Simulation summary

silicon-doped Hf0.25Zr0.75O2 in the polar Pca2_1 phase, Si on 6.25% of cation sites, stress-free, one quasi-random Zr23Hf7Si2O64 cell, uniform polarization reversal through the tetragonal structure
functional: r²SCAN
remark: the same calculation in r2SCAN+rVV10 missed its lab check; a more distorted form of the stress-free polar phase is lower; real films switch at far lower fields
intrinsic coercive field from the maximum slope of the switching path, forward: 10.7 MV/cm
homogeneous-switching coercive field from the path's steepest slope, backward: 9.3 MV/cm